Relaxed structures from a DFT study of interstitial C near the interface of SiO2 on 4H-SiC(1-100)

They can include metastable forms and reference structures, such as a clean host or a free molecule. Learned potentials proposed many of the starting structures, and made any amorphous part.

A periodic cell (C81H4O69Si112, charge -1, net moment 1 μB), relaxed in r2SCAN:
266
Lattice="12.3112 0 0 0 10.0772 0 -0.1149 0.7693 25.09" pbc="T T T"
Si 7.693 5.082 0.142
Si 4.556 5.23 0.165
C 7.776 7.025 0.229
C 4.611 7.13 0.21
H 3.057 9.98 0.174
Si 10.752 5.114 0.349
Si 1.489 5.264 0.329
C 1.511 7.154 0.254
C 10.753 7.009 0.356
C 6.107 4.533 1.032
Si 3.034 2.749 1.126
Si 6.111 2.651 1.113
Si 3.077 7.724 1.144
Si 6.18 7.713 1.071
C 6.186 9.606 1.147
Si -0.002 2.629 1.173
Si 9.214 2.678 1.242
C -0.002 4.514 1.189
C 9.19 4.516 1.187
C 3.049 4.638 1.192
Si 9.228 7.717 1.206
Si 12.291 7.731 1.177
C 3.063 9.596 1.204
C 9.213 9.618 1.187
C 12.255 9.611 1.203
Si 1.518 0.166 2.045
Si 4.617 0.17 2.012
C 1.541 2.059 2.046
C 4.567 2.069 2.004
Si 7.681 0.156 2.078
Si 10.74 0.158 2.101
C 7.648 2.052 2.061
C 10.766 2.051 2.096
Si 3.061 5.221 2.948
Si 6.132 5.181 2.858
Si 9.206 5.186 2.935
C -0.013 7.079 2.948
C 3.066 7.109 2.937
C 6.165 7.082 2.875
Si 12.294 5.178 2.956
C 9.231 7.083 2.969
Si 1.528 2.684 3.822
Si 4.587 2.684 3.791
Si 7.665 2.681 3.82
Si 10.76 2.682 3.846
C 4.604 4.574 3.806
C 7.66 4.568 3.81
C 10.749 4.569 3.844
Si 1.526 7.723 3.827
Si 4.62 7.724 3.787
Si 7.682 7.709 3.815
Si 10.764 7.71 3.844
C 1.517 9.611 3.829
C 4.613 9.614 3.804
C 7.682 9.599 3.846
C 1.525 4.574 3.852
C 10.753 9.598 3.863
Si -0.015 0.165 4.725
Si 3.066 0.163 4.696
Si 6.14 0.165 4.703
Si 9.216 0.161 4.731
C -0.012 2.061 4.725
C 3.061 2.059 4.705
C 6.127 2.058 4.693
C 9.212 2.059 4.723
Si 1.518 5.209 5.62
Si 4.603 5.208 5.58
Si 7.67 5.207 5.586
Si 10.752 5.208 5.608
C 1.521 7.104 5.617
C 4.61 7.105 5.582
C 7.681 7.1 5.599
C 10.761 7.099 5.623
Si -0.022 2.693 6.491
Si 3.056 2.691 6.472
Si 6.136 2.689 6.457
Si 9.218 2.692 6.492
C -0.029 4.582 6.513
C 3.065 4.581 6.5
C 6.131 4.577 6.472
C 9.214 4.581 6.492
Si -0.019 7.729 6.509
Si 3.07 7.727 6.484
Si 6.146 7.73 6.475
Si 9.219 7.729 6.494
C -0.018 9.617 6.504
C 3.06 9.616 6.482
C 6.143 9.617 6.483
C 9.223 9.617 6.507
C 4.601 2.066 7.333
C 1.51 2.069 7.366
C 7.673 2.069 7.36
C 10.759 2.078 7.403
Si 4.601 10.248 7.353
Si 1.519 10.252 7.375
Si 7.681 10.252 7.372
Si 10.76 10.255 7.395
Si 6.131 5.216 8.237
Si 3.064 5.215 8.284
Si 9.216 5.22 8.268
Si 12.272 5.218 8.289
C -0.028 7.112 8.298
C 3.071 7.11 8.276
C 6.153 7.109 8.25
C 9.22 7.114 8.276
Si 1.498 2.694 9.131
Si 4.604 2.7 9.083
Si 7.671 2.703 9.125
C 7.663 4.591 9.107
Si 4.631 7.727 9.145
C 4.606 9.611 9.124
C 7.688 9.629 9.149
Si 10.759 2.71 9.189
C 1.499 4.584 9.159
C 4.617 4.589 9.175
C 10.735 4.601 9.221
Si 1.523 7.739 9.158
Si 7.684 7.743 9.156
Si 10.739 7.744 9.189
C 1.512 9.626 9.158
C 10.764 9.633 9.177
C 3.063 2.046 9.92
C 6.118 2.069 9.968
C 9.203 2.079 10.028
Si 3.071 10.225 10.008
Si 6.137 10.262 9.997
Si 9.225 10.272 10.048
C -0.006 2.098 10.112
Si -0.015 10.27 10.08
Si 1.49 5.238 10.925
Si 7.652 5.237 10.853
C 1.526 7.128 10.938
C 4.671 7.115 10.935
C 7.687 7.135 10.943
Si 4.654 5.222 10.988
Si 10.724 5.26 11.027
C 10.718 7.153 11.002
Si 3.046 2.705 11.615
Si 6.074 2.682 11.72
Si 9.215 2.693 11.798
C 3.039 4.592 11.751
C 9.125 4.568 11.785
Si 3.116 7.701 11.779
Si -0.022 7.769 11.815
Si 6.18 7.805 11.835
C 3.083 9.572 11.792
C 6.144 9.679 11.766
C 9.229 9.699 11.84
Si -0.008 2.763 11.928
C 6.211 4.554 11.869
C -0.041 4.657 11.939
Si 9.182 7.821 11.882
C -0.014 9.632 11.874
C 1.619 2.059 12.646
C 4.523 2.095 12.598
C 7.611 2.124 12.637
C 10.742 2.098 12.714
Si 1.572 10.234 12.67
Si 4.597 10.281 12.656
Si 7.656 10.337 12.672
Si 10.772 10.304 12.785
O 8.7 4.949 13.159
O 3.284 6.931 13.235
O -0.062 7.117 13.32
Si 7.156 4.457 13.542
Si 2.989 5.341 13.457
O 6.386 7.501 13.464
O 8.977 7.572 13.514
Si 0.078 5.518 13.631
H 10.674 2.481 13.742
O 7.313 2.84 13.893
O 2.131 2.521 13.951
Si 3.773 2.783 14.133
H 4.628 9.824 14.061
O 1.562 5.251 14.204
O 1.714 9.738 14.197
O 7.615 9.733 14.186
O 4.009 4.413 14.326
Si 7.657 8.103 14.339
O 10.85 9.867 14.359
O 11.368 5.121 14.813
O 6.652 5.132 14.887
O 4.217 2.111 15.505
O 2.8 7.802 15.714
Si 1.766 9.054 15.652
O 7.637 7.845 15.93
Si 11.194 9.456 15.894
O 0.249 8.579 15.974
Si 11.287 4.726 16.387
Si 6.098 5.22 16.407
O 5.057 6.467 16.442
O 10.975 3.136 16.459
O 9.966 8.671 16.538
O 2.288 10.187 16.694
O 11.464 0.658 16.826
Si 3.969 7.581 16.829
Si 4.177 2.891 16.93
O 5.454 3.852 16.981
O 2.907 3.881 17.075
O 0.409 4.966 17.147
O 10.078 5.504 17.096
O 4.602 9.082 17.106
Si 8.519 8.423 17.211
O 7.388 5.356 17.313
Si 11.637 2.083 17.498
O 0.882 2.459 17.733
Si 3.56 10.214 17.712
Si 1.493 3.958 17.843
O 4.156 1.629 17.95
O 7.853 9.774 17.858
Si 8.769 5.626 18.066
O 3.184 7.158 18.186
O 8.685 7.247 18.331
O 10.959 2.223 18.946
O 8.884 4.471 19.198
O 3.074 9.66 19.151
O 1.789 4.366 19.375
Si 8.036 10.331 19.418
Si 3.294 8.087 19.522
O 9.594 9.875 19.612
O 7.871 1.896 19.726
O 4.813 7.923 20.002
O 7 9.421 20.301
Si 8.451 3.38 20.364
O 11.683 8.262 20.397
O 2.075 7.667 20.47
Si 11.178 2.263 20.557
O 7.089 6.655 20.719
Si 6.237 8.034 20.797
Si 10.637 9.471 20.778
Si 1.163 4.392 20.869
O 0.112 3.179 21.01
O 0.375 5.806 21.036
O 11.48 0.754 21.076
O 9.808 2.891 21.134
Si 0.6 7.412 21.079
O 7.58 4.259 21.421
O 2.381 4.141 21.943
O 9.648 9.099 21.988
Si 7.524 5.79 22.188
O 9.009 6.594 22.328
C 5.706 7.859 22.543
O 0.642 7.904 22.601
O 6.194 6.678 23.017
Si 9.315 7.974 23.078
O 2.986 8.922 23.145
Si 2.693 4.465 23.5
Si 4.546 8.766 23.616
Si 1.455 8.776 23.667
O 0.822 10.295 23.711
O 5.08 10.342 23.653
O 7.688 0.935 23.849
O 7.712 5.128 23.798
O 4.038 5.356 23.773
O 10.532 0.838 23.906
O 1.414 5.382 23.923
H 10.665 5.457 24.03
O 10.646 8.089 24.026
O 8.034 8.407 24.022
Si 6.197 1.049 24.523
Si 12.015 1.015 24.576
Si 9.105 1.184 24.609
O 2.818 3.211 24.573
O 5.917 2.649 24.742
O -0.073 2.635 24.785
O 9.157 2.795 24.847

A periodic cell (C81H4O69Si112, charge -1, net moment 1 μB), relaxed in r2SCAN:
266
Lattice="12.3112 0 0 0 10.0772 0 -0.1149 0.7693 25.09" pbc="T T T"
Si 7.639 5.173 0.21
C 7.772 7.078 0.248
H 3.099 10.013 0.184
Si 1.542 5.31 0.305
Si 4.6 5.401 0.295
C 1.534 7.199 0.252
Si 10.784 5.16 0.355
C 10.766 7.051 0.373
C 4.651 7.269 0.369
Si 6.13 2.674 1.132
Si 3.087 2.832 1.096
C 6.129 4.565 1.11
C 9.189 4.554 1.138
Si 6.196 7.824 1.136
Si 0.02 2.67 1.155
Si 9.216 2.709 1.232
C 0.03 4.556 1.173
C 3.068 4.696 1.21
Si 0.007 7.773 1.177
Si 3.091 7.808 1.177
Si 9.239 7.769 1.213
C 3.064 9.666 1.228
C 6.216 9.684 1.231
C 9.223 9.663 1.199
C 12.265 9.654 1.199
Si 1.528 0.225 2.042
Si 4.625 0.219 2.038
C 1.571 2.117 2.015
C 4.581 2.119 2.014
Si 7.705 0.211 2.114
Si 10.755 0.198 2.099
C 7.676 2.101 2.086
C 10.78 2.094 2.076
Si 0.006 5.216 2.948
Si 6.155 5.223 2.905
Si 9.212 5.223 2.926
C 0.001 7.117 2.949
C 6.195 7.123 2.918
Si 3.073 5.272 2.964
C 9.238 7.12 2.969
C 3.071 7.158 2.964
Si 1.548 2.725 3.808
Si 4.6 2.726 3.799
Si 7.685 2.719 3.838
Si 10.774 2.716 3.837
C 4.615 4.616 3.827
C 7.687 4.604 3.834
C 10.762 4.604 3.826
Si 7.7 7.748 3.843
Si 10.778 7.745 3.843
Si 1.536 7.765 3.839
Si 4.633 7.764 3.806
C 1.525 9.656 3.832
C 4.622 9.655 3.828
C 1.538 4.612 3.858
C 7.706 9.638 3.876
C 10.767 9.635 3.865
Si -0.002 0.199 4.728
Si 3.074 0.198 4.706
Si 6.154 0.199 4.718
Si 9.237 0.194 4.748
C 0.004 2.096 4.715
C 3.072 2.095 4.707
C 6.142 2.094 4.702
C 9.235 2.091 4.731
Si 1.528 5.239 5.625
Si 4.614 5.239 5.596
Si 7.691 5.237 5.604
Si 10.764 5.236 5.604
C 1.53 7.135 5.628
C 4.622 7.135 5.599
C 7.7 7.129 5.622
C 10.772 7.127 5.623
Si -0.009 2.718 6.488
Si 3.066 2.717 6.475
Si 6.149 2.715 6.466
Si 9.236 2.716 6.5
C -0.019 4.607 6.513
C 3.075 4.607 6.509
C 6.146 4.602 6.483
C 9.234 4.605 6.502
Si -0.009 7.754 6.514
Si 3.08 7.753 6.494
Si 6.158 7.755 6.488
Si 9.236 7.754 6.506
C -0.007 9.643 6.51
C 3.069 9.642 6.492
C 6.155 9.643 6.497
C 9.241 9.642 6.522
C 4.611 2.087 7.339
C 1.52 2.09 7.369
C 7.689 2.089 7.366
C 10.776 2.098 7.409
Si 1.53 10.272 7.382
Si 4.611 10.269 7.363
Si 7.695 10.273 7.38
Si 10.776 10.277 7.406
Si 6.143 5.232 8.247
Si -0.03 5.234 8.293
Si 3.074 5.231 8.291
Si 9.231 5.236 8.277
C -0.018 7.128 8.304
C 3.08 7.126 8.285
C 6.164 7.124 8.262
C 9.234 7.129 8.286
Si 1.508 2.705 9.136
Si 4.613 2.711 9.089
Si 7.684 2.714 9.132
C 7.677 4.602 9.115
C 4.615 9.623 9.135
Si 10.772 2.721 9.195
C 1.509 4.595 9.164
C 4.627 4.6 9.183
C 10.747 4.612 9.229
Si 4.639 7.738 9.153
Si 1.533 7.75 9.165
Si 7.695 7.754 9.161
Si 10.752 7.756 9.195
C 1.522 9.637 9.167
C 7.699 9.64 9.156
C 10.777 9.646 9.188
C 3.072 2.053 9.927
C 6.129 2.075 9.972
C 9.216 2.087 10.035
Si 3.079 10.232 10.02
Si 6.147 10.268 10.004
C 0.005 2.105 10.12
Si -0.002 10.278 10.09
Si 9.234 10.28 10.052
Si 1.5 5.24 10.928
Si 7.663 5.238 10.861
C 1.536 7.131 10.945
C 4.678 7.116 10.942
C 7.697 7.136 10.945
Si 4.662 5.222 10.995
Si 10.733 5.263 11.033
C 10.731 7.155 11.005
Si 3.053 2.703 11.623
Si 6.083 2.677 11.725
Si 9.225 2.689 11.809
C 3.048 4.59 11.761
C 9.135 4.566 11.798
Si 3.125 7.699 11.79
Si -0.011 7.769 11.818
Si 6.188 7.801 11.834
C 3.089 9.571 11.809
C 6.153 9.676 11.773
C 9.234 9.695 11.839
Si 0 2.759 11.936
C 6.221 4.55 11.874
C -0.03 4.654 11.939
Si 9.193 7.819 11.876
C -0.001 9.631 11.885
C 4.53 2.091 12.607
C 7.619 2.113 12.644
C 1.625 2.054 12.656
C 10.751 2.085 12.728
Si 1.581 10.228 12.696
Si 4.608 10.277 12.666
Si 7.665 10.324 12.682
Si 10.774 10.288 12.782
O 8.704 4.937 13.174
O 3.291 6.923 13.244
O -0.051 7.114 13.322
Si 7.159 4.44 13.542
Si 2.994 5.333 13.469
O 6.393 7.479 13.46
O 8.989 7.552 13.505
Si 0.087 5.514 13.621
H 10.684 2.467 13.757
O 7.319 2.826 13.9
O 2.131 2.523 13.959
Si 3.775 2.769 14.141
H 4.645 9.819 14.07
O 1.564 5.246 14.212
O 1.724 9.742 14.236
O 7.625 9.704 14.194
O 4.006 4.398 14.347
Si 7.668 8.072 14.329
O 10.817 9.78 14.337
O 11.355 5.105 14.782
O 6.636 5.094 14.89
O 4.2 2.061 15.505
O 2.799 7.756 15.725
Si 1.759 9.005 15.67
O 7.659 7.764 15.911
O 0.243 8.488 15.944
Si 11.19 9.366 15.86
Si 11.274 4.666 16.336
O 10.97 3.075 16.379
Si 6.061 5.157 16.398
O 5.05 6.421 16.439
O 9.976 8.61 16.575
O 11.517 0.598 16.722
Si 3.969 7.534 16.838
O 2.259 10.092 16.778
Si 4.14 2.82 16.937
O 5.402 3.803 16.989
O 2.852 3.786 17.07
O 0.38 4.913 17.112
O 10.049 5.41 17.062
O 4.61 9.028 17.114
Si 8.515 8.327 17.208
O 7.351 5.267 17.314
Si 11.587 2.008 17.43
O 0.795 2.424 17.797
Si 1.445 3.911 17.84
O 7.8 9.659 17.841
Si 3.564 10.133 17.76
O 4.136 1.563 17.962
Si 8.749 5.519 18.026
O 3.211 7.097 18.202
O 8.662 7.136 18.334
O 10.776 2.034 18.816
O 8.843 4.352 19.163
O 3.168 9.563 19.22
O 1.745 4.379 19.353
Si 7.968 10.196 19.401
Si 3.291 7.973 19.575
O 9.526 9.755 19.594
O 7.776 1.775 19.685
O 4.761 7.688 20.159
Si 8.436 3.22 20.297
O 6.961 9.257 20.276
Si 11.086 2.085 20.412
O 2.006 7.574 20.438
O 11.622 8.12 20.365
O -0.07 3.124 20.729
Si 10.598 9.339 20.732
Si 1.016 4.293 20.799
Si 6.098 8.054 21.003
O 11.472 10.692 20.97
O 9.736 2.659 21.078
O 0.306 5.726 21.081
Si 0.555 7.331 21.095
O 6.916 6.654 21.21
O 7.71 4.167 21.432
O 2.041 3.798 21.948
O 9.607 8.98 21.946
Si 7.765 5.642 22.165
O 9.211 6.426 22.342
O 5.639 8.563 22.423
O 0.598 7.906 22.588
O 3.837 5.412 22.715
Si 9.341 7.888 23.081
O 2.955 8.936 23.107
Si 2.625 4.453 23.296
C 4.264 6.411 23.576
Si 4.486 8.512 23.584
Si 1.448 8.789 23.641
O 7.329 5.458 23.733
O 0.777 10.3 23.682
O 7.648 0.877 23.89
O 10.504 0.881 23.904
O 1.469 5.427 23.898
O 7.984 8.23 23.936
O 4.951 10.286 23.876
H 10.716 5.508 24.035
O 10.632 8.133 24.04
O 3.011 3.405 24.512
Si 6.127 1.024 24.561
Si 12.002 1.041 24.564
Si 9.067 1.207 24.611
O -0.056 2.664 24.765
O 5.957 2.668 24.764
O 9.094 2.833 24.824

A periodic cell (C81H4O69Si112, charge -1, net moment 1 μB), relaxed in r2SCAN:
266
Lattice="12.3112 0 0 0 10.0772 0 -0.1149 0.7693 25.09" pbc="T T T"
C 4.602 7.201 0.177
H 3.039 10.058 0.169
Si 1.484 5.317 0.345
Si 4.537 5.309 0.263
C 7.737 7.098 0.273
C 1.494 7.206 0.253
Si 7.61 5.21 0.414
Si 10.738 5.163 0.405
C 10.716 7.048 0.364
Si 6.22 2.863 0.803
Si 3.063 7.801 1.138
Si 6.149 7.774 1.117
Si -0.003 2.673 1.172
Si 9.203 2.732 1.233
Si 3.056 2.804 1.153
C -0.007 4.562 1.198
C 3.02 4.702 1.224
Si 9.21 7.795 1.218
Si 12.271 7.788 1.164
C 6.171 9.641 1.172
C 3.056 9.667 1.197
C 9.208 9.685 1.196
C 12.244 9.664 1.201
C 9.194 4.58 1.253
C 6.01 4.724 1.272
Si 1.512 0.227 2.045
Si 4.615 0.283 1.998
C 1.535 2.116 2.048
C 7.633 2.131 2.002
C 4.606 2.172 1.96
Si 7.658 0.241 2.069
Si 10.734 0.222 2.106
C 10.764 2.112 2.091
C 12.276 7.134 2.938
C 3.055 7.178 2.933
C 6.135 7.176 2.933
Si 12.283 5.231 2.969
Si 3.045 5.286 2.978
Si 6.077 5.283 2.995
Si 9.195 5.251 2.986
C 9.203 7.151 2.977
Si 1.518 2.739 3.825
Si 7.636 2.747 3.779
Si 10.748 2.738 3.846
Si 4.588 2.751 3.754
C 7.645 4.636 3.85
Si 1.51 7.782 3.822
Si 4.596 7.812 3.808
Si 7.66 7.792 3.834
Si 10.747 7.77 3.845
C 1.503 9.668 3.829
C 4.593 9.697 3.803
C 7.672 9.678 3.846
C 1.507 4.631 3.867
C 4.557 4.641 3.878
C 10.744 4.626 3.866
C 10.743 9.656 3.866
Si 3.053 0.229 4.695
Si 6.124 0.235 4.7
Si 9.203 0.226 4.729
Si 12.286 0.219 4.727
C 3.054 2.12 4.699
C 6.116 2.124 4.685
C 9.193 2.12 4.708
C 12.286 2.114 4.728
Si 1.505 5.257 5.633
Si 4.574 5.263 5.62
Si 7.662 5.259 5.611
Si 10.746 5.256 5.625
C 10.75 7.149 5.625
C 1.509 7.153 5.615
C 4.59 7.164 5.598
C 7.671 7.156 5.611
Si 3.048 2.737 6.468
Si 6.126 2.74 6.45
Si 9.204 2.738 6.485
Si 12.279 2.736 6.493
C 3.044 4.627 6.526
C 6.119 4.627 6.49
C 9.208 4.627 6.507
C 12.273 4.625 6.526
Si -0.028 7.773 6.509
Si 3.055 7.778 6.491
Si 6.132 7.781 6.48
Si 9.21 7.778 6.497
C -0.028 9.66 6.507
C 3.047 9.666 6.484
C 6.132 9.669 6.482
C 9.213 9.666 6.507
C 4.592 2.109 7.332
C 1.501 2.107 7.367
C 7.663 2.112 7.36
C 10.747 2.117 7.401
Si 1.51 10.292 7.376
Si 4.592 10.291 7.353
Si 7.67 10.296 7.37
Si 10.751 10.296 7.395
Si 6.126 5.252 8.247
Si 3.054 5.249 8.296
Si 9.211 5.254 8.276
Si 12.267 5.251 8.298
C -0.032 7.144 8.3
C 3.061 7.144 8.283
C 6.146 7.145 8.254
C 9.215 7.148 8.277
Si 1.492 2.72 9.131
Si 4.598 2.729 9.083
Si 7.664 2.732 9.126
C 7.659 4.619 9.117
Si 4.625 7.757 9.144
C 4.601 9.641 9.126
C 7.681 9.659 9.149
Si 10.75 2.736 9.188
C 1.495 4.61 9.165
C 4.612 4.617 9.181
C 10.729 4.627 9.227
Si 1.517 7.767 9.164
Si 7.678 7.773 9.152
Si 10.736 7.772 9.185
C 1.506 9.653 9.161
C 10.757 9.661 9.179
C 3.059 2.069 9.922
C 6.111 2.092 9.972
C 9.196 2.102 10.032
Si 3.066 10.25 10.008
Si 6.132 10.285 10
Si 9.216 10.296 10.047
C -0.013 2.113 10.109
Si -0.021 10.288 10.081
Si 1.497 5.251 10.92
Si 7.654 5.253 10.86
C 1.525 7.142 10.948
C 4.671 7.131 10.93
C 7.686 7.152 10.937
Si 4.656 5.237 10.986
Si 10.723 5.274 11.027
C 10.72 7.166 10.993
Si 3.043 2.716 11.619
Si 6.071 2.689 11.726
Si 9.211 2.701 11.806
C 3.046 4.604 11.755
C 9.126 4.579 11.8
Si 3.121 7.715 11.777
Si -0.028 7.771 11.82
Si 6.179 7.814 11.827
C 3.082 9.586 11.793
C 6.142 9.689 11.773
C 9.223 9.709 11.837
Si -0.011 2.764 11.919
C 6.212 4.564 11.874
C -0.027 4.656 11.911
Si 9.186 7.832 11.861
C -0.015 9.636 11.879
C 1.612 2.063 12.646
C 4.517 2.103 12.611
C 7.606 2.123 12.65
C 10.741 2.097 12.719
Si 1.571 10.235 12.676
Si 4.594 10.289 12.66
Si 7.654 10.331 12.687
Si 10.767 10.3 12.78
O 8.695 4.947 13.177
O 3.314 6.944 13.232
O 12.22 7.088 13.319
Si 7.148 4.455 13.54
Si 3.015 5.355 13.454
O 6.393 7.481 13.452
O 8.997 7.556 13.49
Si 0.109 5.487 13.584
H 10.681 2.485 13.745
O 7.304 2.841 13.904
O 2.109 2.538 13.953
Si 3.752 2.783 14.142
H 4.626 9.826 14.064
O 1.588 5.282 14.192
O 1.724 9.716 14.204
O 7.621 9.695 14.198
O 4.006 4.41 14.346
Si 7.675 8.061 14.317
O 10.828 9.806 14.342
O 11.439 4.92 14.723
O 6.626 5.117 14.887
O 4.142 2.079 15.518
Si 1.769 8.976 15.632
O 2.824 7.737 15.705
O 7.689 7.712 15.894
O 0.254 8.461 15.915
Si 11.212 9.363 15.854
Si 11.349 4.61 16.303
Si 6.09 5.135 16.409
O 11.001 3.043 16.518
O 5.065 6.39 16.519
O 9.985 8.624 16.567
O 2.261 10.082 16.721
O 11.567 0.566 16.751
O 10.103 5.478 16.822
Si 3.959 7.506 16.852
Si 4.164 2.826 16.955
O 5.471 3.749 16.971
O 0.428 4.898 17.124
O 2.958 3.885 17.173
Si 8.553 8.236 17.198
O 4.586 9.002 17.162
O 7.4 5.216 17.305
Si 11.735 1.96 17.474
O 0.966 2.396 17.675
Si 3.526 10.129 17.744
Si 1.506 3.913 17.865
Si 8.872 5.437 17.869
O 7.768 9.492 17.893
O 4.123 1.548 17.962
O 3.129 7.082 18.186
O 8.771 7.03 18.295
O 9.181 4.127 18.798
O 11.136 1.943 18.961
O 3.032 9.567 19.186
O 1.697 4.287 19.422
Si 7.985 10.087 19.411
O 7.908 1.678 19.534
Si 3.206 7.983 19.539
O 9.548 9.674 19.608
Si 8.632 3.121 19.988
O 4.71 7.778 20.069
O 11.614 8.049 20.384
O 6.928 9.269 20.393
O 1.993 7.523 20.471
Si 11.264 2.03 20.574
O 7.746 4.197 20.797
Si 10.567 9.241 20.784
Si 1.141 4.269 20.946
O 9.846 2.698 20.984
O 6.843 6.608 21.015
Si 6.02 8.007 20.979
O 0.161 2.975 21.091
Si 0.539 7.271 21.13
O 11.414 10.591 21.142
O 0.312 5.661 21.151
Si 7.616 5.435 21.837
O 9.504 8.743 21.887
O 2.401 4.131 21.988
O 8.9 6.238 22.493
O 5.424 8.146 22.467
O 0.57 7.899 22.604
O 6.899 4.559 23.017
Si 9.168 7.751 23.098
O 2.931 8.896 23.093
Si 2.735 4.528 23.536
Si 4.479 8.811 23.59
O 5.051 10.33 23.645
Si 1.407 8.784 23.656
O 0.784 10.308 23.692
O 4.086 5.432 23.828
O 10.51 0.845 23.893
O 7.67 0.93 23.887
O 1.455 5.462 23.924
O 7.843 8.231 23.933
O 10.489 8.031 24.012
H 10.642 5.473 24.095
C 6.94 4.725 24.345
Si 6.151 1.022 24.539
Si 11.996 1.051 24.573
Si 9.096 1.228 24.62
O 2.81 3.28 24.596
O 5.675 2.536 24.686
O -0.089 2.672 24.776
O 9.178 2.847 24.822
